First-principles data

SCAN gives Mg3ZnSTe3 (Pmm2, orthorhombic) (remark: doubtful: it includes the strain energy of another functional's geometry) an energy of mixing from Mg4STe3 and Zn4STe3 in the Pmm2 structure of -15.54 meV/atom.